Cu₂Ni₄Fe (#12)
functional: DFT (PBEsol)
average DOS within approximately ±0.2 eV of the Fermi level: 0.953 states/eV per atom
spin polarization near the Fermi level: -59.91 %
VRH shear modulus G: 87.33 GPa
isotropic Young's modulus in the Voigt–Reuss–Hill (VRH) scheme: 229.5 GPa
highest spin magnetic moment among all atomic sites: 2.666 μ_B
ν_H: 0.314

SnPb2Se3 (P-3m1)
functional: DFT-LDA
VRH shear modulus G: 35.21 GPa
isotropic Young's modulus in the Voigt–Reuss–Hill (VRH) scheme: 88.06 GPa
elastic stiffness constant C11: 103.6 GPa
elastic stiffness constant C12: 28.14 GPa
elastic stiffness constant C13: 44.80 GPa
elastic stiffness constant C33: 87.09 GPa

cubic VCaO₃
functional: PBEsol+SOC
average DOS within approximately ±0.2 eV of the Fermi level: 0.311 states/eV per atom
highest spin magnetic moment among all atomic sites: 0.254 μ_B
max. abs. orbital moment on a single atom: 0.003 μ_B

C₂HBr₅ (#62), under an applied pressure of 1.5 GPa
functional: rVV10
mean atomic volume: 22.6 A^3/atom

monoclinic W₁₈O₄₉, +1.5% biaxial strain parallel to (001), zero out-of-plane strain
functional: DFT (PBEsol)
average DOS within approximately ±0.4 eV of the Fermi level: 0.193 states/eV per atom
E_strain: 10.24 meV atom⁻¹
average in-plane normal stress (+ tensile, − compressive): 7.986 GPa

Ni₂Ca₂O₅ (#123), +3.6% isotropic strain within the (110) plane
functional: PBEsol+DMFT
remark: doubtful: differences from other cells or methods may come from unequal k-meshes, smearings or other settings
quasiparticle mass enhancement 1/Z: 3.218

Cu₂USr₂S₅ (#12), [001] axis strained by +3%, remaining dimensions unchanged
functional: r2SCAN meta-GGA
highest spin magnetic moment among all atomic sites: 2.097 μ_B

SnO₂ (#14)
functional: HSE06 hybrid DFT
calculated direct band gap: 2.151 eV
measured: SnO2 (P42/mnm): band gap = 3.62 eV (300 K)

AlCd₂AgSe₄ (#121)
functional: DFT-LDA
elastic Debye temperature θ_D: 193.4 K

AlGa₃NAs₃ (#156)
functional: r2SCAN meta-GGA
average DOS within approximately ±0.2 eV of the Fermi level: 0.059 states/eV per atom

TiSiO₄ (#65)
functional: vdW-DF3-opt1
mean atomic volume: 9.1 A^3/atom

W₅Cr₂ (#12), -1.2% isotropic strain within the (010) plane
functional: DFT (PBEsol)
average DOS within approximately ±0.2 eV of the Fermi level: 0.550 states/eV per atom
E_strain: 8.091 meV atom⁻¹
average in-plane normal stress (+ tensile, − compressive): -7.215 GPa